Computed values

- Y4SbTe4 (space group I4/m): GGA-PBEsol energy of formation -1.3 eV/atom
- Zr5Mo2Si2C6 (space group P63/mmc): r²SCAN energy of formation -0.7 eV/atom
- LiCuAl₂S₄ (space group Pc, #7): r²SCAN energy of formation -1.2 eV/atom
- CaMn₂P₂ (space group P3̄m1, #164): r²SCAN energy of formation -1.0 eV/atom
- LiZn2BO4 (space group I-42m): r²SCAN energy of formation -2.1 eV/atom
- Ni2TiRe2TeO14 (space group P3): r2SCAN+U+rVV10 energy of formation -1.8 eV/atom
- Fe₅Ni₆Ga (space group P3̄m1, #164): r²SCAN energy of formation -0.1 eV/atom
- MnPt₄ (space group I4/m, #87): r²SCAN energy of formation -0.4 eV/atom
- ThGeO4 (space group I41/a): r²SCAN energy of formation -3.0 eV/atom
- FeCoAs (space group F4̄3m, #216): r²SCAN energy of formation -0.1 eV/atom
- Sr2CaONH (space group Pnma): HSE energy of formation -1.3 eV/atom
- V2O5 (space group Ama2): HSE energy of formation -2.4 eV/atom; vs experiment: V2O5 (orthorhombic, Pmmn): formation enthalpy -1551 kJ/mol (298 K)
- Cu₂ScInO₄ (space group P3̄m1, #164): HSE energy of formation -1.9 eV/atom
- BaY₂SiO₃N₂ (space group I4cm, #108): r2SCAN+rVV10 energy of formation -2.7 eV/atom
- Ca₄Pt₃ (space group I4̄3d, #220): r²SCAN energy of formation -0.9 eV/atom
- NaCa₄Ag₂Te₆ (space group R3̄m, #166): r²SCAN energy of formation -1.3 eV/atom
- Sr₂BeSb₂ (space group Ibam, #72): r2SCAN+rVV10 energy of formation -0.9 eV/atom
- RhAl2 (space group I4/mmm): GGA-PBEsol energy of formation -0.8 eV/atom
- Mg₄NiMn₂FeO₈ (space group I4/mmm, #139): r2SCAN+U energy of formation -2.3 eV/atom
- SmNiAsO (space group P4/nmm, #129): r²SCAN energy of formation -2.0 eV/atom
- MnOs₂ (space group Cmcm, #63): r²SCAN energy of formation 0.0 eV/atom
- Mg₂HfTiO₆ (space group R3, #146): r2SCAN+U energy of formation -3.3 eV/atom
- Pb₂MgSe₃ (space group P2₁/m, #11): r2SCAN+rVV10 energy of formation -0.9 eV/atom
- KTiO(OH)₃ (space group R3̄, #148): HSE energy of formation -1.9 eV/atom